First-principles data

Formula & Symmetry & Functional & Electron density of states mass [m_e] & Effective density of conduction states at 300 K [per cm³] & Distance to the next conduction band [eV] & Hole mass [m_e] & Hole density of states mass [m_e] & Effective density of valence states at 300 K [per cm³] \\
\hline
NaRhGeO4 & Imma & r²SCAN & 0.84 & 1.9e+19 & 0.51 & 3.7 & 13 & 1.2e+21 \\
Br2 Cl6 Hf1 & #15 & r2SCAN+rVV10 & 9.5 & 7.3e+20 & 0.00 & 4.8 & 4.7 & 2.5e+20 \\
Ag1 Bi1 Na1 Rb1 & #11 & r2SCAN+rVV10 & 0.48 & 8.4e+18 & 0.07 & 1.5 & 2.4 & 9.2e+19 \\
Na2TmSbSe4 & P2/m & r2SCAN+rVV10 & 0.57 & 1.1e+19 & 0.83 & 0.50 & 0.73 & 1.6e+19 \\